Calculated properties

Within scalar-relativistic r2SCAN, a two-atom system of uncharged P and Zn in free space (lowest-energy state found, classical scattering from the repulsive branch, Zn incident on P at rest, as a function of laboratory energy) (remark: not checked against measurements) is found to have a nuclear stopping power per unit atomic number density at 311 eV of 410 eV Å², a nuclear stopping power per unit atomic number density at 933 eV of 730 eV Å², a nuclear stopping power per unit atomic number density at 3111 eV of 1260 eV Å² and a nuclear stopping power per unit atomic number density at 9332 eV of 1770 eV Å².